| Compound | System | Functional | Remark | Result |
|---|---|---|---|---|
| adsorbed cyclopentadiene (C5H6) on Ni(111) | - | optB88-vdW//rev-vdW-DF2 | the same calculation in rev-vdW-DF2 missed its lab check | binding energy to the surface (negative if bound) -1.64 eV; formation energy ΔE_f with respect to gaseous CH4 and H2 4.34 eV |
| Me2NNH2 adsorbed on α-cristobalite SiO2(101) with 4.9 single silanols per nm² | coverage 0.61 per nm², intact | HSE06-D3//r2SCAN+rVV10 | the same calculation in r2SCAN+rVV10 missed its lab check | ΔE_ads (negative means binding) -1.00 eV |
| Si2H6 adsorbed on Si-terminated C54-TiSi2(111) precovered with 8.8 Si per nm² | 1.36 nm² cell | optB88-vdW//rev-vdW-DF2 | the same calculation in rev-vdW-DF2 missed its lab check on clean surfaces | binding energy to the surface (negative if bound) -0.45 eV |
| HBr adsorbed on Si(100)-(2×1), with one F on each dimer atom | coverage 0.85 per nm², intact | r2SCAN+rVV10 | not checked against measurements | ΔE_ads (negative means binding) -0.22 eV |
| adsorbed cyclo-CH2CH2CH2CH2CH2 on the (211) surface of rhodium | - | rev-vdW-DF2 | this method missed its lab check | binding energy to the surface (negative if bound) -0.70 eV; formation energy ΔE_f with respect to gaseous CH4 and H2 2.76 eV |
| SOCl2 adsorbed on a free monolayer of MoS2 | coverage 0.72 per nm², intact | HSE06-D3//r2SCAN+rVV10 | not checked against measurements | ΔE_ads (negative means binding) -0.55 eV |
| trifluoroacetylacetone (enol) adsorbed on hydroxylated anatase TiO2(001), with 4.7 terminal OH per nm² | coverage 0.78 per nm², intact | HSE06-D3//r2SCAN+rVV10 | not checked against measurements; the real surface's reconstruction is left out | ΔE_ads (negative means binding) -0.87 eV |
| benzene adsorbed on bare cubic TaN(100), distorted | coverage 0.65 per nm², intact | rev-vdW-DF2 | the same calculation in r2SCAN+rVV10 missed its lab check; the thin slab distorts; the surface is metastable, as it has a lower form | ΔE_ads (negative means binding) -1.72 eV |